| crystal | space group | method | result |
|---|---|---|---|
| BaPb4Zr5O15 | Cm | HSE06 | computed E_gap with SO coupling 3.98 eV |
| In32Te31SeS16 | Cm | HSEsol | computed E_gap with SO coupling 1.62 eV; ρ_calc 5.31 g/cc; E_hull (compound itself excluded from the hull) 39 meV per atom |
| MgZn7Si8Sb4As12 | P1 | r2SCANh | computed E_gap with SO coupling 1.41 eV; ρ_calc 4.72 g/cc; E_hull (compound itself excluded from the hull) 43 meV per atom |
| Sr16Rh8Ta7NbO48 | I4/m | r2SCANh | computed E_gap with SO coupling 2.49 eV; ρ_calc 7.27 g/cc; E_hull (compound itself excluded from the hull) 1 meV per atom |
| Zn24V15O60(AsO4) | Cm | HSE06 | computed E_gap with SO coupling 4.33 eV |
| NaAg3Ga20S32 | I-42m | HSE06 | computed E_gap with SO coupling 2.39 eV; ρ_calc 3.66 g/cc; E_hull (compound itself excluded from the hull) 9 meV per atom |
| Na16Pt7ZrH16F64 | C2/m | HSE06 | computed E_gap with SO coupling 4.58 eV |
| Ba16Ag8Sc7AlO32 | I4/mmm | HSE06 | computed E_gap with SO coupling 3.12 eV |
| Mg7Cd8ZnTe8Se8 | P1 | HSEsol | computed E_gap with SO coupling 1.36 eV; ρ_calc 4.87 g/cc; E_hull (compound itself excluded from the hull) 75 meV per atom |
| La16WMo7O48 | Cm | HSE06 | computed E_gap with SO coupling 4.97 eV; ρ_calc 5.49 g/cc; E_hull (compound itself excluded from the hull) 64 meV per atom |
| Ag40ScSb7S32 | Cm | r2SCANh | computed E_gap with SO coupling 1.48 eV; ρ_calc 6.07 g/cc; E_hull (compound itself excluded from the hull) 27 meV per atom |
| PbTe7S8O32 | P1 | HSE06 | computed E_gap with SO coupling 2.09 eV; ρ_calc 4.18 g/cc; E_hull (compound itself excluded from the hull) 172 meV per atom |
| CaPb15O16 | Cm | HSE06+D3 | computed E_gap with SO coupling 2.88 eV; ρ_calc 9.69 g/cc; E_hull (compound itself excluded from the hull) 40 meV per atom |
| Be16Si15CAs32 | I-4 | r2SCANh | computed E_gap with SO coupling 1.57 eV; ρ_calc 4.17 g/cc; E_hull (compound itself excluded from the hull) 46 meV per atom |
| Zn11SnW12O48 | C2 | r2SCANh | computed E_gap with SO coupling 1.63 eV; ρ_calc 7.92 g/cc; E_hull (compound itself excluded from the hull) 20 meV per atom |
| BaSr7Ta32O88 | P312 | HSE06 | computed E_gap with SO coupling 4.87 eV |
| CaBe15Si16As32 | I-4 | r2SCANh | computed E_gap with SO coupling 1.65 eV; ρ_calc 4.06 g/cc; E_hull (compound itself excluded from the hull) 42 meV per atom |
| Mg3CdGa8Sn4N16 | I-4m2 | r2SCANh | computed E_gap with SO coupling 1.95 eV; ρ_calc 5.91 g/cc; E_hull (compound itself excluded from the hull) 72 meV per atom |
| GaSb24As7S48 | Cm | r2SCAN+rVV10 | computed E_gap with SO coupling 1.52 eV |
| Ag7CuB24O40 | P1 | r2SCANh | computed E_gap with SO coupling 2.29 eV; ρ_calc 4.31 g/cc; E_hull (compound itself excluded from the hull) 18 meV per atom |
| Ag8InAl7O16 | P1 | r2SCANh | computed E_gap with SO coupling 1.84 eV; ρ_calc 5.65 g/cc; E_hull (compound itself excluded from the hull) 96 meV per atom |
| Cu8Zn16InAl7S32 | I-42m | B3LYP | computed E_gap with SO coupling 2.96 eV; ρ_calc 3.69 g/cc; E_hull (compound itself excluded from the hull) 3 meV per atom |
| LuAg16Al8B7S32 | I-4 | B3LYP | computed E_gap with SO coupling 3.16 eV; ρ_calc 4.14 g/cc; E_hull (compound itself excluded from the hull) 97 meV per atom |
| In8As7NS32 | I-4 | HSEsol | computed E_gap with SO coupling 2.68 eV; ρ_calc 3.48 g/cc; E_hull (compound itself excluded from the hull) 145 meV per atom |